formula & theory & remark & topmost occupied level with respect to the bulk VBM [eV] & energy of the lowest empty state relative to the bulk conduction-band edge [eV] \\
\hline
Σ27 (115)[1-10] symmetric tilt grain boundary in rock-salt MgO & r2SCAN & from thin grains and few k-points, so it can be tenths of an eV off; the two grains' band edges are offset, which narrows the gap & 0.02 & -1.64 \\
Σ59 (553)[1-10] symmetric tilt grain boundary in diamond-cubic Si & PBEsol & from thin grains and few k-points, so it can be tenths of an eV off; the cell has a built-in field; may depend on the cell's size & -0.08 & -0.06 \\
Σ21 (4-21)[11-2] symmetric tilt grain boundary in diamond-cubic Ge & r2SCAN & from thin grains and few k-points, so it can be tenths of an eV off & -0.14 & -0.15 \\
the (122) twin boundary in monoclinic HfO2 & PBEsol & from thin grains and few k-points, so it can be tenths of an eV off & 0.05 & 0.11 \\